Calculated properties

optPBE-vdW run on Y2VIrRh2 (C2/m) finished: DOS within ~0.4 eV of EF = 0.644 states/eV per atom, Y2VIr3–Y2VRh3 mixing energy (R-3m endmembers as reference) = -5.355 meV per atom
vdW-DF-C09 run on Sc2Ti2Sn2O (I4/mmm), F substituting for O, 1 in 5 finished: DOS within ~0.4 eV of EF = 0.893 states/eV per atom
PBEsol run on Pd7Au (Fm-3m) finished: DOS within ~0.4 eV of EF = 1.540 states/eV per atom
GFN1-xTB (tight binding) run on Ti2NbMoSe8 (P1), substitutional bismuth on the selenium site (Bi_Se) (site 1 of 4), site fraction 1/32 finished: DOS within ~0.4 eV of EF = 1.148 states/eV per atom
PBEsol run on Sc2TaBC (C2) finished: DOS within ~0.4 eV of EF = 0.553 states/eV per atom, VRH shear modulus G = 84.31 GPa, Hill-averaged Young's modulus = 206.9 GPa, highest phonon frequency at q = 0 for the cell used in the calculation = 675.5 cm⁻¹, Sc2TaC2–Sc2TaB2 mixing energy (C2/c endmembers as reference) = -5.941 meV per atom, Poisson's ratio νH in the Hill approximation = 0.227
PBEsol run on CaTi2O4 (Cmcm), substitutional tantalum on the titanium site (Ta_Ti), site fraction 1/12 finished: DOS within ~0.4 eV of EF = 0.409 states/eV per atom
HSE06 run on Mg3In2Sn3 (P-1), substitutional aluminum on the indium site (Al_In), site fraction 1/8 (remark: doubtful: this method may have relaxed the cell to another structure than the given one) finished: DOS within ~0.4 eV of EF = 0.355 states/eV per atom
HSE06 run on YPdZnGe2 (I-4m2), neutral zinc vacancy (V_Zn), calculated in a cell of 25 atoms finished: DOS within ~0.4 eV of EF = 0.223 states/eV per atom
HSE06 run on NbWS3Se (P3m1), neutral sulfur vacancy (V_S) (site 1 of 6), calculated in a cell of 48 atoms finished: DOS within ~0.4 eV of EF = 0.337 states/eV per atom
r2SCAN+rVV10 run on Y3Ag2Ga (P4/mmm) finished: DOS within ~0.4 eV of EF = 0.635 states/eV per atom
r2SCAN run on Ba2S (P4/nmm), neutral barium self-interstitial (Ba_i), calculated in a cell of 24 atoms finished: DOS within ~0.4 eV of EF = 0.718 states/eV per atom
HSE06 run on Ta4FeP (P4/mcc), neutral iron-on-tantalum antisite defect (Fe_Ta), calculated in a cell of 24 atoms finished: DOS within ~0.4 eV of EF = 0.513 states/eV per atom, spin polarisation near the Fermi level = 8.90 %, total magnetization of the cell = 11.32 μB, largest atomic spin magnetic moment = 3.239 μB
HSE06 run on ZrCo2BSi (I4mm) finished: DOS within ~0.4 eV of EF = 0.281 states/eV per atom
r2SCAN run on Ti2CoAl (Cm) finished: DOS within ~0.4 eV of EF = 0.862 states/eV per atom, spin polarisation near the Fermi level = -10.61 %, largest atomic spin magnetic moment = 1.034 μB
r2SCAN run on LaPdP (P63/mmc), substitutional barium on the lanthanum site (Ba_La), site fraction 1/8 (remark: doubtful) finished: DOS within ~0.4 eV of EF = 0.188 states/eV per atom
optPBE-vdW run on Au5AgGa2 (I4/mcm) finished: DOS within ~0.4 eV of EF = 0.266 states/eV per atom
r2SCAN+SOC run on TiCoGe (Pnma), Ga substituting for Ge, 1 in 8 finished: DOS within ~0.4 eV of EF = 0.689 states/eV per atom
TM run on MnNi2Al3 (P4/mmm), Hg substituting for Al (13-fold site), 1 in 12 finished: DOS within ~0.4 eV of EF = 0.492 states/eV per atom, spin polarisation near the Fermi level = -5.49 %, total magnetization of the cell = 10.25 μB, largest atomic spin magnetic moment = 2.676 μB
r2SCAN run on La2CuPd5Ni4 (Cmmm) finished: DOS within ~0.4 eV of EF = 0.914 states/eV per atom
r2SCAN-L run on PdPtPTe3 (C2/m) finished: DOS within ~0.4 eV of EF = 0.396 states/eV per atom
PBEsol run on BaSr2Cu (R3m), K substituting for Sr (site 2 of 2), 1 in 14 finished: DOS within ~0.4 eV of EF = 1.036 states/eV per atom
r2SCAN-L run on Co3Si (Fm-3m), neutral Si-on-Co antisite (next to 8 Co), 32-atom cell finished: DOS within ~0.4 eV of EF = 0.674 states/eV per atom, spin polarisation near the Fermi level = -34.18 %, total magnetization of the cell = 25.59 μB, largest atomic spin magnetic moment = 1.402 μB
TM run on Rh14SiGe (Fmm2) finished: DOS within ~0.4 eV of EF = 1.281 states/eV per atom
r2SCAN run on LaTi7Ni4 (Imm2), far configuration finished: DOS within ~0.4 eV of EF = 1.366 states/eV per atom, energy of the pair relative to the two isolated defects = -0.437 eV